DFT results

We ran optB88-vdW//rev-vdW-DF2 on loss of H from cyclo[C(C(C)(CH3))CHCHC(C)CHCH]* to the surface, giving cyclo[C(C(C)(CH3))CHCC(C)CHCH]* + H*, on Ru(10-11) (remark: the same calculation in rev-vdW-DF2 missed its lab check) and found that its activation barrier from the adsorbed reactant is 0.78 eV.

We ran optB88-vdW//rev-vdW-DF2 on the reaction Rh(cod)(Cp)* → Rh(cyclo[CH2CH2CHCHCH2CHCHCH])(Cp)* + H* on Rh(211) (cod: 1,5-cyclooctadiene) (remark: the same calculation in rev-vdW-DF2 missed its lab check) and found that its activation barrier from the adsorbed reactant is 0.51 eV and its energy of the transition state relative to the gas-phase reactant is -2.55 eV.